First-principles data

Crystal & Symmetry & Case & Theory & Remark & Result \\
\hline
Hf5Pd3 & P4/mmm & gold substitutional on palladium (Au_Pd) (site 1 of 2), sublattice concentration 1/12 & PBEsol & - & substitutional energy 0.3 eV \\
TaW3 & Immm & - & SOGGA & doubtful: it includes the strain energy of another functional's geometry & formation enthalpy -0.1 eV per atom \\
PdSeI2(010) slab & P-1 & 12.7 Å thick film & HSE06 & - & calculated Eg (direct) 0.865 eV \\
MgLaIrSi2(100) slab & I-4m2 & 6.2 Å thick film & N12 & - & calculated energy band gap 0.0 eV \\
Ca3Au4Ge2(001) slab & C2/m & 15.9 Å thick film & optB88-vdW & - & electron work function 3.9 eV \\
Ta3Mo(100) slab & Pmma & 11.5 Å thick film & HSE06 & - & DOS within ~0.2 eV of EF 0.812 states/eV per atom \\
ZrTi2Se6 & C2/m & sheet, 1 layer & rev-vdW-DF2 & doubtful: it includes the strain energy of another functional's geometry & formation enthalpy -1.1 eV per atom \\
BS2 & P2_1/c & - & r²SCAN+D3(BJ)-ATM & - & calculated maximum gap around the Fermi energy 2.666 eV; calculated HOMO-LUMO energy gap ΔEHL 2.666 eV \\
Ba2LaCu5S6 & C2/m & neutral xenon interstitial (Xe_i), 42-atom cell, μi = μi(pure element) & LDA & doubtful: it includes the strain energy of another functional's geometry & energy of formation 4.4 eV \\
Zn4S3Se & R3m & copper substitutional on zinc (Cu_Zn) (site 3 of 4), sublattice concentration 1/16 & r²SCAN+rVV10 & - & substitutional energy 1.9 eV \\
AuAg3 & C2/m & - & r2SCAN & - & DOS within ~0.4 eV of EF 0.257 states/eV per atom \\
Cs2WBr6 & Fm-3m & (111) surface, 18.3 Å film & LDA+SOC & - & calculated energy band gap 0.0 eV \\
MoTe2 & P-6m2 & sheet, 2 ML & HSE06+BSE & - & EB of the lowest-lying direct exciton 0.265 eV; E_opt (first bright exciton) 1.210 eV \\
LaNi6Ge4 & P-6m2 & neutral nitrogen interstitial (N_i), 33-atom cell, μi = μi(pure element) & LDA & doubtful: it includes the strain energy of another functional's geometry & energy of formation 0.5 eV \\
Pt2Cu & - & (0001) film, ≈13 Å thick, Pt → Pd substitution at the outermost Pt sites & HSE06 & - & DOS within ~0.2 eV of EF 0.604 states/eV per atom \\
Y5Pd4Ga(110) slab & P4/mmm & 7.4 Å thick film & PBEsol & - & γ_surf 1.2 J m-2 \\